First-principles data

Calculations on rhombohedral NaRuBiSbO$_{6}$ (space group R3, rhombohedral) (+1.2% biaxial strain in the (0001) plane) with DFT-r2SCAN yield a net moment of 0.10 μB/atom.
With DFT-PBEsol, we obtain for MnFePt4Ga2 (space group P4/mmm) a bulk modulus of 213 GPa.
With HSE06+D3(BJ), we obtain for orthorhombic C$_{2}$N$_{2}$S$_{2}$Se (space group Pnma, orthorhombic) a mean electron mass of 0.78 m_e.
Calculations on monoclinic Cd$_{3}$ZnS$_{4}$ (space group C2/m, monoclinic) with DFT-r2SCAN yield a volume of 19.3 Å³/atom.
With HSE06+D3, we obtain for C14H10 (space group P21) (at 3 GPa) a theoretical band gap of 3.39 eV.
With DFT-r2SCAN, we obtain for rhombohedral CsLuCl$_{2}$Br$_{2}$ (space group R3m, rhombohedral) (at 2 GPa) a hole mass (harmonic mean over directions) of 1.493 m_e.
Calculations on monoclinic CCl$_{3}$F$_{3}$Sn (space group C2/m, monoclinic) with HSE06+D3(BJ) (remark: doubtful: it includes the strain energy of another functional's geometry) yield an energy of formation of -1.33 eV/atom.
Calculations on rhombohedral Ti$_{3}$Ag$_{3}$Pd$_{2}$ (space group R$\bar{3}$m, rhombohedral) with DFT-PBEsol yield an energy of formation of -0.09 eV/atom.
Calculations on orthorhombic Zr$_{3}$NiGe$_{2}$Si$_{2}$ (space group Pmm2, orthorhombic) with DFT-PBEsol yield an energy of formation of -0.58 eV/atom.
Calculations on FeCo3Pd (space group P21/m) with MACE-MPA-0 (machine-learned potential) yield a bulk modulus of 167 GPa.
With sX-LDA, we obtain for monoclinic Zn$_{4}$Te$_{2}$SSe (space group Cm, monoclinic) a theoretical band gap of 1.66 eV.
Calculations on monoclinic La$_{4}$NbAs$_{2}$Te (space group P2/m, monoclinic) with HSE12 yield a theoretical band gap of 0.00 eV.
Calculations on hexagonal Hf$_{6}$CrSn$_{2}$ (space group P$\bar{6}$2m, hexagonal) (+1.2% biaxial strain in the (10-10) plane) with DFT-r2SCAN yield a theoretical band gap of 0.00 eV.
Calculations on monoclinic HfZrV$_{2}$Se$_{8}$ (space group P2/m, monoclinic) (at 3 GPa) with rev-vdW-DF2 yield a volume of 20.9 Å³/atom.
Calculations on tetragonal MgCu$_{2}$WN$_{4}$ (space group I$\bar{4}$2m, tetragonal) with MS-B86bl yield a density of states within about 0.2 eV of the Fermi level of 0.629 states/eV per atom.
With DFT-r2SCAN, we obtain for orthorhombic Mn$_{5}$FeC$_{2}$ (space group Pmn2$_{1}$, orthorhombic) (at 4 GPa) a lattice constant a of 6.551 Å, a lattice constant b of 4.895 Å, a lattice constant c of 4.386 Å, a density of 8.373 g/cm³, a mean distance to the nearest neighbour of 1.951 Å and a shortest distance from C to its first shell of neighbours of 1.927 Å.